| crystal | symmetry | case | method | result | experiment |
|---|---|---|---|---|---|
| Au9PdPt2 | P4/mmm, #123 | Cu_Au defect (site 2 of 4), 1/18 substitution | r2SCAN | lattice constant a 4.059 angstrom; lattice parameter c 12.13 angstrom; average nearest-neighbor distance at the 12-coordinate dopant site 2.828 angstrom; ΔV_atom/V_atom -1.254 % | - |
| Fe5Si | Cmmm | Ga substituting for Si, 1 in 6 | PBEsol | lattice constant a 2.798 angstrom; unit-cell parameter b 11.81 angstrom; lattice parameter c 3.890 angstrom; average nearest-neighbor distance at the 8-coordinate dopant site 2.451 angstrom; ΔV_atom/V_atom 0.724 % | - |
| La2PtSi2 | C2/m, #12 | - | PBEsol | lattice constant a 11.10 angstrom; unit-cell parameter b 4.276 angstrom; lattice parameter c 10.93 angstrom; mass per unit volume 7.732 g/cc; average nearest-neighbour interatomic distance 2.690 angstrom; ∠(a, c) of the conventional cell 118.8 deg | - |
| NiB | Cmcm | - | r2SCAN | lattice constant a 2.917 angstrom; unit-cell parameter b 7.310 angstrom; lattice parameter c 2.964 angstrom; mass per unit volume 7.305 g/cc; average nearest-neighbour interatomic distance 1.935 angstrom; minimum distance between any two atoms 1.784 angstrom | a = 2.93 Å (oC8, on the paper's own axes), density = 7.13 g/cm³ (CrB type) |
| Si2TiZr2 | P4/mbm, #127 | - | r2SCAN | lattice constant a 6.866 angstrom; lattice parameter c 3.752 angstrom; mass per unit volume 5.380 g/cc; average nearest-neighbour interatomic distance 2.598 angstrom; minimum distance between any two atoms 2.436 angstrom | - |
| ordered Ga0.25Al0.75P0.25As0.75 | P3m1, #156 | - | r2SCAN | lattice constant a 3.969 angstrom; lattice parameter c 13.05 angstrom | - |
| Cr3Si-type Nb3Si | - | Li_Nb defect, 1/24 substitution | r2SCAN | lattice constant a 5.091 angstrom; average nearest-neighbor distance at the 14-coordinate dopant site 2.981 angstrom; ΔV_atom/V_atom -0.410 % | - |
| tantalum monoboride | Fm-3m, #225 | - | r2SCAN | lattice constant a 4.583 angstrom; mass per unit volume 13.23 g/cc; average nearest-neighbour interatomic distance 2.292 angstrom; average nearest-neighbor distance around Ta (CN = 6) 2.292 angstrom | TaB (orthorhombic, Cmcm): density = 14.2 g/cm³ (298 K) |